Task: estimate the Boltzmann equation in r2SCAN result for c-boron nitride (temperature: 300).
Answer: orientationally averaged κ<sub>lat</sub> at 300 K from r2SCAN 850 W m⁻¹ K⁻¹, κ<sub>lat</sub> along the lowest-conductivity axis (T = 300 K, BTE, r²SCAN) 850.32 W m⁻¹ K⁻¹, κ<sub>L</sub> anisotropy (max/min) at 300 K from the r²SCAN phonon BTE 1.00, mean relative phonon linewidth at 300 K (BTE, r2SCAN) 0.0 % and proportion of κ<sub>L</sub> due to wave-like phonon tunnelling at 300 K (Boltzmann equation, r2SCAN) 0.0 %
Experimentally, it has a thermal conductivity of 6 W/(cm K) (cubic, polycrystal).

Q: What does Boltzmann equation in r2SCAN give for 3R delafossite YCuO<sub>2</sub> (temperature: 300)?
A: The orientationally averaged κ<sub>lat</sub> at 300 K from r2SCAN is 19.6 W m⁻¹ K⁻¹, the κ<sub>lat</sub> along the lowest-conductivity axis (T = 300 K, BTE, r²SCAN) is 18.20 W m⁻¹ K⁻¹, the κ<sub>L</sub> anisotropy (max/min) at 300 K from the r²SCAN phonon BTE is 1.22, the mean relative phonon linewidth at 300 K (BTE, r2SCAN) is 1.8 % and the proportion of κ<sub>L</sub> due to wave-like phonon tunnelling at 300 K (Boltzmann equation, r2SCAN) is 1 %.

Task: estimate the Boltzmann equation in r2SCAN result for weberite-type Sm<sub>3</sub>TaO<sub>7</sub> in C222<sub>1</sub>, #20 (temperature: 300).
Answer: orientationally averaged κ<sub>lat</sub> at 300 K from r2SCAN 3.02 W m⁻¹ K⁻¹, κ<sub>lat</sub> along the lowest-conductivity axis (T = 300 K, BTE, r²SCAN) 2.18 W m⁻¹ K⁻¹, κ<sub>L</sub> anisotropy (max/min) at 300 K from the r²SCAN phonon BTE 1.91, mean phonon Γ/ω (r2SCAN, 300 K) 3.3 % and proportion of κ<sub>L</sub> due to wave-like phonon tunnelling at 300 K (Boltzmann equation, r2SCAN) 19 %

Q: What does Boltzmann equation in r2SCAN give for Zn<sub>2</sub>SnGeN<sub>4</sub> in Pc, #7 (temperature: 300)?
A: The orientationally averaged κ<sub>lat</sub> at 300 K from r2SCAN is 42.9 W m⁻¹ K⁻¹, the κ<sub>lat</sub> along the lowest-conductivity axis (T = 300 K, BTE, r²SCAN) is 39.92 W m⁻¹ K⁻¹, the κ<sub>L</sub> anisotropy (max/min) at 300 K from the r²SCAN phonon BTE is 1.18, the mean relative phonon linewidth at 300 K (BTE, r2SCAN) is 0.7 % and the proportion of κ<sub>L</sub> due to wave-like phonon tunnelling at 300 K (Boltzmann equation, r2SCAN) is 0.0 %.

Q: What does Boltzmann equation in r2SCAN give for Cs<sub>2</sub>MgSiO<sub>4</sub> in Cmc2<sub>1</sub>, #36 (temperature: 300)?
A: The orientationally averaged κ<sub>lat</sub> at 300 K from r2SCAN is 1.6 W m⁻¹ K⁻¹, the κ<sub>lat</sub> along the lowest-conductivity axis (T = 300 K, BTE, r²SCAN) is 0.72 W m⁻¹ K⁻¹, the κ<sub>L</sub> anisotropy (max/min) at 300 K from the r²SCAN phonon BTE is 3.38, the mean relative phonon linewidth at 300 K (BTE, r2SCAN) is 3.0 % and the proportion of κ<sub>L</sub> due to wave-like phonon tunnelling at 300 K (Boltzmann equation, r2SCAN) is 12 %.

Task: estimate the Boltzmann equation in r2SCAN result for Th<sub>2</sub>N<sub>2</sub>S in P-3m1, #164 (temperature: 300).
Answer: orientationally averaged κ<sub>lat</sub> at 300 K from r2SCAN 17.1 W m⁻¹ K⁻¹

Task: estimate the Boltzmann equation in r2SCAN result for trilithium vanadate in P-43m, #215 (temperature: 300).
Answer: orientationally averaged κ<sub>lat</sub> at 300 K from r2SCAN 19.3 W m⁻¹ K⁻¹

Task: estimate the Boltzmann equation in r2SCAN result for Zn<sub>2</sub>GaTaN<sub>4</sub> in I-4, #82 (temperature: 300).
Answer: orientationally averaged κ<sub>lat</sub> at 300 K from r2SCAN 44.6 W m⁻¹ K⁻¹, κ<sub>lat</sub> along the lowest-conductivity axis (T = 300 K, BTE, r²SCAN) 43.17 W m⁻¹ K⁻¹, κ<sub>L</sub> anisotropy (max/min) at 300 K from the r²SCAN phonon BTE 1.10, mean relative phonon linewidth at 300 K (BTE, r2SCAN) 0.6 % and proportion of κ<sub>L</sub> due to wave-like phonon tunnelling at 300 K (Boltzmann equation, r2SCAN) 0.0 %

Task: estimate the Boltzmann equation in r2SCAN result for irarsite (IrAsS) in P2<sub>1</sub>3, #198 (temperature: 300).
Answer: orientationally averaged κ<sub>lat</sub> at 300 K from r2SCAN 35.6 W m⁻¹ K⁻¹

Q: What does Boltzmann equation in r2SCAN give for PtGeS in Pca2<sub>1</sub>, #29 (temperature: 300)?
A: The orientationally averaged κ<sub>lat</sub> at 300 K from r2SCAN is 22.7 W m⁻¹ K⁻¹, the κ<sub>lat</sub> along the lowest-conductivity axis (T = 300 K, BTE, r²SCAN) is 19.14 W m⁻¹ K⁻¹, the κ<sub>L</sub> anisotropy (max/min) at 300 K from the r²SCAN phonon BTE is 1.34, the mean relative phonon linewidth at 300 K (BTE, r2SCAN) is 0.3 % and the proportion of κ<sub>L</sub> due to wave-like phonon tunnelling at 300 K (Boltzmann equation, r2SCAN) is 0.0 %.

Task: estimate the Boltzmann equation in r2SCAN result for trisodium orthovanadate in Pmn2<sub>1</sub>, #31 (temperature: 300).
Answer: orientationally averaged κ<sub>lat</sub> at 300 K from r2SCAN 3.6 W m⁻¹ K⁻¹

Q: What does Boltzmann equation in r2SCAN give for dilithium peroxide in P-62m, #189 (temperature: 300)?
A: The orientationally averaged κ<sub>lat</sub> at 300 K from r2SCAN is 7.95 W m⁻¹ K⁻¹, the κ<sub>lat</sub> along the lowest-conductivity axis (T = 300 K, BTE, r²SCAN) is 6.75 W m⁻¹ K⁻¹, the κ<sub>L</sub> anisotropy (max/min) at 300 K from the r²SCAN phonon BTE is 1.53, the mean phonon Γ/ω (r2SCAN, 300 K) is 5.1 % and the proportion of κ<sub>L</sub> due to wave-like phonon tunnelling at 300 K (Boltzmann equation, r2SCAN) is 14 %.

Q: What does Boltzmann equation in r2SCAN give for B-Ta2O5 in C2/c (temperature: 300)?
A: The orientationally averaged κ<sub>lat</sub> at 300 K from r2SCAN is 9 W m⁻¹ K⁻¹, the κ<sub>lat</sub> along the lowest-conductivity axis (T = 300 K, BTE, r²SCAN) is 6.07 W m⁻¹ K⁻¹, the κ<sub>L</sub> anisotropy (max/min) at 300 K from the r²SCAN phonon BTE is 1.92, the mean relative phonon linewidth at 300 K (BTE, r2SCAN) is 1.7 % and the proportion of κ<sub>L</sub> due to wave-like phonon tunnelling at 300 K (Boltzmann equation, r2SCAN) is 5 %.
Experiment gives Ta2O5 (phase not stated) a thermal conductivity of 0.12 W/(m K) (cross-plane, 0.5-2.0 um sputtered film on silicon).

Q: What does Boltzmann equation in r2SCAN give for trigonal diyttrium dioxide sulfide (temperature: 300)?
A: The orientationally averaged κ<sub>lat</sub> at 300 K from r2SCAN is 15.9 W m⁻¹ K⁻¹.

Q: What does Boltzmann equation in r2SCAN give for SrGe<sub>2</sub>P<sub>2</sub> in P4<sub>2</sub>mc, #105 (temperature: 300)?
A: The orientationally averaged κ<sub>lat</sub> at 300 K from r2SCAN is 1.52 W m⁻¹ K⁻¹, the κ<sub>lat</sub> along the lowest-conductivity axis (T = 300 K, BTE, r²SCAN) is 1.48 W m⁻¹ K⁻¹, the κ<sub>L</sub> anisotropy (max/min) at 300 K from the r²SCAN phonon BTE is 1.04, the mean relative phonon linewidth at 300 K (BTE, r2SCAN) is 2.7 % and the proportion of κ<sub>L</sub> due to wave-like phonon tunnelling at 300 K (Boltzmann equation, r2SCAN) is 16 %.

Task: estimate the Boltzmann equation in r2SCAN result for KInGe<sub>2</sub>O<sub>6</sub> in C2/c, #15.
Answer: orientationally averaged κ<sub>lat</sub> at 300 K from r2SCAN 5.23 W m⁻¹ K⁻¹